Computed values

PET-OMat-S (machine-learned potential) predicts that BiSbTe (P4/nmm) has a lowest optical phonon at the zone centre (negative if imaginary) of -40.90 cm⁻¹.

SevenNet-l3i5 (machine-learned potential) predicts that TiRh4Zn2Ge (P4/mmm) (P4/mmm order with 100% unlike pairs) has a volume of 14.0 Å³/atom.

PET-OMat-S (machine-learned potential) gives tetragonal Ag5 Al4 Co1 (#123) an elastic constant C11 of 65.60 GPa, an elastic constant C12 of 91.11 GPa, an elastic constant C13 of 82.12 GPa, an elastic constant C33 of 160.6 GPa and an elastic constant C44 of 36.56 GPa.

SevenNet-l3i5 (machine-learned potential) gives tetragonal S4 Zr5 (#87) a volume of 21.2 Å³/atom.

PBEsol+DMFT predicts that tetragonal C4 Mn1 N6 (#136) (remark: not the ground state) has a largest lasting moment of a d shell in the paramagnet of 4.739 μB and a largest instantaneous moment of a d shell of 4.767 μB.

PBEsol predicts that orthorhombic Nb2 Ti1 (#63) (under biaxial strain of -1% in the (100) plane) has a density of states within about 0.2 eV of the Fermi level of 1.488 states/eV per atom, an energy relative to the unstrained cell of 2.156 meV/atom and a mean in-plane stress, positive in tension of -2.130 GPa.

r2SCAN predicts that WO3 (Pbcn) (-3% biaxial strain in the (001) plane, other dimensions held) (remark: doubtful) has a hole mass (harmonic mean over directions) of 1.779 m_e.

LDA predicts that orthorhombic Ca3 S4 Sr1 (#65) (remark: doubtful: it includes the strain energy of another functional's geometry) has a formation energy of -2.31 eV/atom.

HSE06+D3 gives monoclinic C14H4S12 (#4) (under uniaxial strain of -1.6% in the [100] direction) a computed smallest direct gap of 2.187 eV.

PBEsol predicts that orthorhombic Br1 Cl1 O2 Rb6 (#65) has a volume of 31.3 Å³/atom.

HSEsol predicts that tetragonal Cd1 Rb2 Sb2 Sr1 (#115) has a computed band gap of 1.05 eV.

r2SCAN predicts that W5Ta (P4/mmm) has a density of states within about 0.2 eV of the Fermi level of 0.362 states/eV per atom.